crystal; space group; case; theory; remark; result
GaNiFe2; I4/mmm; (100) facet, 5.2 Å slab; PBEsol; -; "average distance from each atom to its closest neighbor 2.433 Å; distance between the top and bottom atomic planes of the slab 3.558 Å; shortest interatomic distance d_min 2.402 Å"
Hf3Zr3O2; P1; -; MS-PBEl; -; electronic density of states near the Fermi level (within about 0.4 eV) 0.495 states/eV per atom
VWGeSi3; P4mm; (110) surface, 4.5 Å film; r²SCAN; -; electronic density of states near the Fermi level (within about 0.2 eV) 0.623 states/eV per atom
Rh2LaSrN2; P-4m2; neutral V_Sr defect, 24-atom supercell, referenced to the pure elements; r2SCAN+D3(BJ)-ATM+SOC; doubtful; E_f 4.31 eV